First-principles data

When Y2AgZn4Ga3 [P-4m2] is calculated with r2SCAN meta-GGA, the interband ε2 (3 eV) is 15 and the interband ε2 (5 eV) is 7.8. When La4FeSi [P-1, triclinic] is calculated with r2SCAN meta-GGA, the electrons per atom (filled shells, La 5d) is 2.3, the band centre from the Fermi level (filled shells, La 5d) is -1.40 eV, the electrons per atom (filled shells, La 4f) is 0.1, the band centre from the Fermi level (filled shells, La 4f) is -1.07 eV, the electrons per atom (filled shells, Fe 3d) is 6.7 and the band centre from the Fermi level (filled shells, Fe 3d) is -2.22 eV. When PtAu2Sn3 [R-3c, rhombohedral] is calculated with r2SCAN meta-GGA (remark: metallic, and in good metals electrons carry most of the heat), the bulk over shear modulus is 3.45, the longitudinal sound speed is 3.46 km/s, the transverse sound speed is 1.58 km/s, the mean sound speed is 1.78 km/s, the Debye temperature is 190 K and the minimum lattice thermal conductivity is 0.47 W/(m K). We ran r2SCAN meta-GGA on Sc2VCo3 [P6_3/mmc, hexagonal] and found that its Curie Weiss temperature is 2.0 K. When Ba2SrGa2 [P-3m1] is calculated with r2SCAN meta-GGA, the volume is 38.5 Å³ per atom. When Zr2Ta4Zn3C3 [C2/c, monoclinic] is calculated with r2SCAN meta-GGA, the states at Fermi level with spin-orbit coupling is 0.45 per eV per atom and the cohesive energy with spin-orbit coupling is 6.30 eV/atom. When V4W4Mo3 [I4/mmm, tetragonal] is calculated with r2SCAN meta-GGA, the mean Bader basin volume (V) is 11.0 Å³, the mean Bader basin volume (W) is 17.9 Å³ and the mean Bader basin volume (Mo) is 15.7 Å³. We ran r2SCAN meta-GGA on Na2Cm2Ti3O10 [I4/mmm, tetragonal] and found that its net moment is 0.00 μB per formula unit. When Zr6TiZn5 [Cmmm, orthorhombic] is calculated with r2SCAN meta-GGA, the magnetic moment is 0.00 μB per atom. We ran r2SCAN meta-GGA on V2IrPd5 [Amm2, orthorhombic] and found that its electrons per atom (filled shells, V 3d) is 3.7, its band centre from the Fermi level (filled shells, V 3d) is -2.16 eV, its electrons per atom (filled shells, Ir 5d) is 8.0, its band centre from the Fermi level (filled shells, Ir 5d) is -3.06 eV, its electrons per atom (filled shells, Pd 4d) is 9.2 and its band centre from the Fermi level (filled shells, Pd 4d) is -3.38 eV. We ran r2SCAN meta-GGA on La5Sn4 [C2/m] and found that its states at the Fermi level is 0.58 per eV per atom. When Pd9Zn2In [P4/mmm] is calculated with r2SCAN meta-GGA (remark: metallic, and in good metals electrons carry most of the heat), the bulk over shear modulus is 5.17, the longitudinal sound speed is 4.35 km/s, the transverse sound speed is 1.71 km/s, the mean sound speed is 1.93 km/s, the Debye temperature is 233 K and the minimum lattice thermal conductivity is 0.71 W/(m K). When spinel CuFeRh4S8 [F-43m, cubic] is calculated with r2SCAN meta-GGA, the energy above hull is 0.0 meV/atom, the cohesive energy is 4.47 eV/atom and the density is 5.47 g/cm³. We ran r2SCAN meta-GGA on Co3ZnAl2 [P4/mmm, tetragonal] and found that its formation energy is -0.32 eV per atom. We ran r2SCAN meta-GGA on CuAgZn [Imm2, orthorhombic] and found that its reflectance (450 nm) is 54 %, its reflectance (550 nm) is 92 %, its reflectance (633 nm) is 94 % and its reflectance (650 nm) is 94 %. We ran r2SCAN meta-GGA on MnCuAu [I4mm] and found that its width of hyperbolic range is 0.00 eV and its mean interband ε2 from 800 to 2500 nm is 13.